Calculated properties

1. ordered PtTe₀.₂₅Se₀.₇₅ in Cm, No. 8: vdW-DF3-opt2 area-normalized exfoliation energy 42.7 meV/Å²
2. Cl₂Cs₂F₂Pb in I4/mmm, No. 139: DD-r²SCANH with spin-orbit coupling minimum direct energy gap less the fundamental gap with the dielectric-dependent hybrid DD-r²SCANH 0.00 eV